Compound  Space group  Case  Theory  Result
MnRuCo2Si2  P-3m1  -  LDA  near-Fermi-level density of states (DOS, window half-width ≈ 0.2 eV) 0.566 states/eV per atom; spin polarization near EF 48.33 %; maximum local spin moment 2.896 μ_B
CaAu5  F-43m  -1% biaxial strain in the (111) plane  vdW-DF  near-Fermi-level density of states (DOS, window half-width ≈ 0.2 eV) 0.311 states/eV per atom
WO2  P42/mnm  on the lattice of ZrO2  PBE  near-Fermi-level density of states (DOS, window half-width ≈ 0.2 eV) 0.930 states/eV per atom
Ag5NBr2  R-3m  -  r2SCAN  near-Fermi-level density of states (DOS, window half-width ≈ 0.2 eV) 0.181 states/eV per atom
ZrTaGe2  Pmmm  on the lattice of ZrTaSi2  PBEsol+SOC  near-Fermi-level density of states (DOS, window half-width ≈ 0.2 eV) 0.504 states/eV per atom
Cd2InP  Cmcm  -  PBE  near-Fermi-level density of states (DOS, window half-width ≈ 0.2 eV) 0.241 states/eV per atom
AgIn  R-3m  under biaxial strain of +2% in the (0001) plane  LDA  near-Fermi-level density of states (DOS, window half-width ≈ 0.2 eV) 0.363 states/eV per atom
LaAgPb5  P4/mmm  under biaxial strain of -0.75% in the (001) plane  PBE  near-Fermi-level density of states (DOS, window half-width ≈ 0.2 eV) 0.481 states/eV per atom; average in-plane stress (tensile positive) -0.268 GPa
RuCoGeSi  Pmn2_1  -  r2SCAN+rVV10  near-Fermi-level density of states (DOS, window half-width ≈ 0.2 eV) 0.503 states/eV per atom; spin polarization near EF -49.33 %; maximum local spin moment 0.881 μ_B
Pd2IrNiGe2  P-6m2  -  PBEsol  near-Fermi-level density of states (DOS, window half-width ≈ 0.2 eV) 0.499 states/eV per atom
HfTe2  P-3m1  -  vdW-DF  near-Fermi-level density of states (DOS, window half-width ≈ 0.2 eV) 0.143 states/eV per atom
Si5C  I-4m2  under uniaxial strain of -2% in the [001] direction  optB88-vdW  near-Fermi-level density of states (DOS, window half-width ≈ 0.2 eV) 0.024 states/eV per atom; ΔE vs. the undeformed cell 3.447 meV/atom; longitudinal stress in uniaxial tension (+) or compression (−) -3.269 GPa
Ag2As2S3Te3  Cm  at the lattice parameters of Ag2Sb2S3Te3  vdW-DF2  near-Fermi-level density of states (DOS, window half-width ≈ 0.2 eV) 0.426 states/eV per atom
TiTaNbN3  P3m1  P = 5 GPa  PBE  near-Fermi-level density of states (DOS, window half-width ≈ 0.2 eV) 0.409 states/eV per atom
zincblende tungsten mononitride  -  -  revPBE  near-Fermi-level density of states (DOS, window half-width ≈ 0.2 eV) 0.927 states/eV per atom; average Fermi velocity 4.648 10⁵ m/s
Co2SiGe  P4/mmm  -  LDA (VWN)  near-Fermi-level density of states (DOS, window half-width ≈ 0.2 eV) 0.955 states/eV per atom; average Fermi velocity 2.734 10⁵ m/s; spin polarization near EF -46.83 %; maximum local spin moment 0.483 μ_B